double perovskite CaBa$_{2}$TeO$_{6}$
functional: HSE06 hybrid DFT
computed direct band gap: 5.22 eV
computed energy gap including spin-orbit interaction: 5.22 eV
computed lowest direct energy gap with spin–orbit effects: 5.22 eV

ZnPt$_{2}$Ti (I4/mmm)
functional: r2SCAN meta-GGA
Fermi-level DOS including spin-orbit effects: 0.14 per eV per atom
E$_{coh}$ with spin-orbit coupling: 4.99 eV/atom

AlGa$_{2}$ZnAs$_{4}$ (I-42m)
functional: r2SCAN meta-GGA
bare Drude plasma energy: 3.58 eV
first (lowest) plasmon energy: 15.93 eV
solar-weighted absorptance of an optically thick sample: 66 %
fraction of daylight transmitted by a 10-nm-thick film: 78 %
spectral width of the hyperbolic regime: 0.00 eV
⟨ε$_{2}$^inter⟩ (800–2500 nm): 6.0

In$_{2}$Tl$_{3}$CsI$_{6}$ (C2/m)
functional: r2SCAN+rVV10
⟨q$_{Bader}$⟩(Cs): 0.79 e
⟨q$_{Bader}$⟩(Tl): 0.59 e
⟨q$_{Bader}$⟩(In): 0.64 e
⟨q$_{Bader}$⟩(I): -0.64 e

La5Ni2Sn (I4/mcm)
functional: r2SCAN meta-GGA
normalized volume derivative of the magnetic moment, (V/M)(dM/dV): 3.82
inverse volume compressibility: 47.7 GPa

BaCaCuO3 (C2/m)
functional: r2SCAN meta-GGA
modulus of rigidity: 52.7 GPa
Young's modulus: 135 GPa
ν: 0.28
mass density: 5.48 g/cc
inverse volume compressibility: 103 GPa
A$_{U}$: 0.32

BiGa$_{2}$Rh$_{5}$Y$_{2}$ (P4/mbm)
functional: r2SCAN meta-GGA
mean Bader atomic volume of yttrium: 14.5 Å³
mean Bader atomic volume of rhodium: 19.8 Å³
mean Bader atomic volume of gallium: 12.3 Å³
mean Bader atomic volume of bismuth: 21.9 Å³

Mn$_{4}$MoSc (F-43m)
functional: r2SCAN meta-GGA
Sc 3d partial density of states at the Fermi level per eV per Sc atom: 0.91
Mo 4d partial density of states at the Fermi level per eV per Mo atom: 1.28
Mn 3d partial density of states at the Fermi level per eV per Mn atom: 0.62

Rb$_{2}$CsH$_{3}$ (P-3m1)
functional: r2SCAN+rVV10
cesium 5p occupation number per atom: 6.0
occupied Cs 5p band center relative to the valence band maximum: -8.38 eV
rubidium 4p occupation number per atom: 6.0
occupied Rb 4p band center relative to the valence band maximum: -10.62 eV
hydrogen 1s occupation number per atom: 1.6
occupied H 1s band center relative to the valence band maximum: -0.59 eV

Hg$_{3}$O$_{2}$F$_{2}$ (P2$_{1}$/c)
functional: r2SCAN meta-GGA
shortest Hg–O bond length: 2.04 Å
shortest Hg–F bond length: 2.31 Å

V$_{5}$Si$_{2}$P (I4/mcm)
functional: r2SCAN meta-GGA
cell volume per atom: 12.8 Å3/atom

PtCuBa$_{2}$O$_{6}$ (P-3m1)
functional: HSE06 hybrid DFT
computed band-gap energy: 0.42 eV

ScZr2Bi (Cmcm)
functional: r2SCAN meta-GGA
bare Drude plasma energy: 2.64 eV
lowest unscreened intraband plasma energy over electric-field directions: 2.09 eV
first (lowest) plasmon energy: 16.31 eV
solar-weighted absorptance of an optically thick sample: 48 %
fraction of daylight transmitted by a 10-nm-thick film: 26 %
spectral width of the hyperbolic regime: 0.00 eV

LiH2PO2 (C2/m)
functional: r2SCAN+rVV10
H NQCC (absolute value): 0.111 MHz
H NQR frequency ν$_{NQR}$ (highest line): 0.083 MHz
electric field gradient V$_{zz}$ at P: 0.68 ×10²¹ V/m²
asymmetry parameter of the electric field gradient at P: 0.23

MgCa$_{5}$ (P4/mmm)
functional: r2SCAN meta-GGA
cell volume per atom: 39.3 Å3/atom

Sc2MgCBi (P4/mmm)
functional: r2SCAN meta-GGA
scandium 3d occupation number per atom: 1.9
occupied Sc 3d band center relative to the Fermi level: -2.85 eV
carbon 2p occupation number per atom: 3.8
occupied C 2p band center relative to the Fermi level: -3.12 eV
bismuth 6s occupation number per atom: 1.7
occupied Bi 6s band center relative to the Fermi level: -12.19 eV